First-principles data

B2 C1 Ru2 Y2 in C2/m; r²SCAN; E_form -0.57 eV atom⁻¹
Al3 Pd2 Y2 in C2/m; r²SCAN; E_form -0.83 eV atom⁻¹
Rh1 Sn8 Sr2 in P4/mmm; r²SCAN; E_form -0.36 eV atom⁻¹
Al1 Co2 in Cmcm; r²SCAN; E_form -0.30 eV atom⁻¹
Ag2AuAsS4 in I-4; r²SCAN; E_form -0.06 eV atom⁻¹
F6 Si1 Zn1 in R-3; r²SCAN; E_form -3.12 eV atom⁻¹
Au7 Sn5 in P-1; r²SCAN; E_form -0.04 eV atom⁻¹
C5H6O3 in P2_1/c; r2SCAN+rVV10; E_form -0.45 eV atom⁻¹